{"formula": "LaY₃O₆", "sg": "C2, #5", "xc": "r2SCAN", "F_vib including zero-point energy at 50 K [meV atom⁻¹]": 56, "F_vib including zero-point energy at 100 K [meV atom⁻¹]": 54, "F_vib including zero-point energy at 200 K [meV atom⁻¹]": 45, "F_vib including zero-point energy at 298 K [meV atom⁻¹]": 27, "F_vib including zero-point energy at 600 K [meV atom⁻¹]": -66, "F_vib including zero-point energy at 1000 K [meV atom⁻¹]": -247}
{"formula": "Cu₂HgIn₂S₅", "sg": "Cm, #8", "xc": "r2SCAN", "F_vib including zero-point energy at 50 K [meV atom⁻¹]": 32, "F_vib including zero-point energy at 100 K [meV atom⁻¹]": 27, "F_vib including zero-point energy at 200 K [meV atom⁻¹]": 5, "F_vib including zero-point energy at 298 K [meV atom⁻¹]": -27, "F_vib including zero-point energy at 600 K [meV atom⁻¹]": -168, "F_vib including zero-point energy at 1000 K [meV atom⁻¹]": -413}